With PBEsol with the coupling to phonons, we obtain for the lutetium scandium lead telluride Lu₃ScPb₂Te₂ in R3m a Sommerfeld coefficient γ of 5.31 mJ/(mol K²).
With HSE06, we obtain for Li₄CuSbO₅ in C2/m a calculated band gap of 3.37 eV.